Computed values

With DFT-r2SCAN, we obtain for orthorhombic KCu$_{2}$NbSe$_{4}$(010) surface (space group Ama2) an ionization potential of 4.57 eV.
With DFT-r2SCAN, we obtain for rhombohedral TiNb$_{3}$O$_{6}$(10-11) surface (space group R-3) an ionization potential of 4.63 eV.
With r²SCAN+rVV10, we obtain for the (11-20) surface of Cs6OBr4 (space group R-3c) an ionization potential of 3.45 eV.
Calculations on orthorhombic Sr$_{2}$Cr$_{2}$F$_{10}$·H$_{2}$O(001) surface (space group Cmce) with r²SCAN+U yield an ionization potential of 6.76 eV.
With DFT-r2SCAN, we obtain for the (0001) surface of Ba3GaN3 (space group P63/m) an ionization potential of 2.84 eV.
With r²SCAN+rVV10, we obtain for brownmillerite Sr$_{2}$In$_{2}$O$_{5}$(010) surface (space group Ima2) an ionization potential of 5.75 eV.
Calculations on the (100) surface of MgP4 (space group P21/c) with DFT-r2SCAN yield an ionization potential of 4.20 eV.
With r²SCAN+rVV10, we obtain for rhombohedral SrSn$_{2}$P$_{2}$(0001) surface (space group R-3m) an ionization potential of 3.92 eV.
Calculations on monoclinic Cd$_{2}$V$_{2}$O$_{7}$(110) surface (space group C2/m) with DFT-r2SCAN yield an ionization potential of 7.51 eV.
Calculations on orthorhombic Sr$_{3}$SiCl$_{2}$(001) surface (space group Immm) with r²SCAN+rVV10 yield an ionization potential of 1.80 eV.
Calculations on orthorhombic Li$_{5}$YS$_{4}$(011) surface (space group Immm) with DFT-r2SCAN yield an ionization potential of 4.62 eV.
Calculations on rhombohedral Cu$_{2}$Cd$_{3}$P$_{10}$(11-20) surface (space group R3m) with r²SCAN+rVV10 yield an ionization potential of 5.30 eV.
With DFT-r2SCAN, we obtain for monoclinic ordered AgIn$_{0.5}$Al$_{0.5}$O$_{2}$(11-1) surface (space group P2/m) an ionization potential of 5.27 eV.
With r²SCAN+rVV10, we obtain for pyrite-type CdSe$_{2}$(100) surface an ionization potential of 5.15 eV.
With r²SCAN+rVV10, we obtain for rhombohedral HoSbTe$_{3}$(0001) surface (space group R-3m) (remark: 4f levels left out) an ionization potential of 6.07 eV.
With r²SCAN+rVV10, we obtain for tetragonal Ba$_{3}$Sn$_{2}$(102) surface (space group P4$_{3}$2$_{1}$2) an ionization potential of 2.18 eV.